r2SCAN + spin-orbit coupling predicts that hole-type charge carriers in Al2SiO (space group No. 122) (remark: The undoped crystal's own electrons and holes change the coefficient by 10 μV/K or more up to 10²⁰ per cm³ at 300 K, up to 10²¹ at 600 K and up to 10²¹ at 900 K, and the second set's often at heavier doping and lower temperature too. Those values hang on the overlap, and on giving electrons and holes the same relaxation time. r2SCAN can close a real gap. HSE06 gives these bands no gap) has a Seebeck coefficient at 600 K (doping 1e+18 per cm³) of 26 μV/K, a Seebeck coefficient at 600 K (doping 1e+19 per cm³) of 27 μV/K, a Seebeck coefficient at 600 K (doping 1e+20 per cm³) of 35 μV/K and a Seebeck coefficient at 600 K (doping 1e+21 per cm³) of 48 μV/K.
r2SCAN and HSE06 gives spinel CdCr2S4 (space group No. 227) a static dielectric constant of 10.3. When it is measured, the static permittivity is 9.66 (spinel, 79 K).
r2SCAN+U predicts that MnZrO3 (space group R3c) has a rms displacement at 298 K (Mn, c) of 0.088 Å, a rms displacement at 298 K (Mn, perpendicular to c) of 0.077 Å, a rms displacement at 298 K (Zr, c) of 0.063 Å, a rms displacement at 298 K (Zr, perpendicular to c) of 0.061 Å, a rms displacement at 298 K (O, c) of 0.085 Å and a rms displacement at 298 K (O, perpendicular to c) of 0.077 Å.
r2SCAN+rVV10 gives CsGaS2-mC16 a rms displacement along one axis at 0 K (Cs) of 0.052 Å, a rms displacement along one axis at 0 K (Ga) of 0.047 Å and a rms displacement along one axis at 0 K (S) of 0.060 Å.
r2SCAN meta-GGA predicts that LiCa2SiN3 (space group No. 14) (evaluated at temperature T = 300 K) has a cubic forces at classical thermal displacements percent of harmonic of 14, a four phonon percent of heat carrying phonons scattering of 10 and a tunnelling percent of conductivity of 18.
r2SCAN meta-GGA gives Zn2TeO5 (space group No. 15) a nearest neighbours (Te–O) of 1.90 Å and a nearest neighbours (Zn–O) of 1.94 Å.
r2SCAN+rVV10 predicts that Cs3Ca2MgCl9 (space group No. 164) has a rms displacement at 298 K (Cl, c) of 0.155 Å and a rms displacement at 298 K (Cl, perpendicular to c) of 0.155 Å.
r2SCAN+U predicts that ScWF6 (space group R-3) (at 300 K) has a lattice thermal conductivity of 4.2 W/(m K), an isotopically pure lattice thermal conductivity of 4.2 W/(m K), a lattice thermal conductivity in 100 nm grains of 3.5 W/(m K), a lattice thermal diffusivity of 1.8 mm²/s, an isochoric heat capacity of 2.32 MJ/(m³ K) and a heat capacity weighted anharmonic linewidth percent of frequency of 4.0.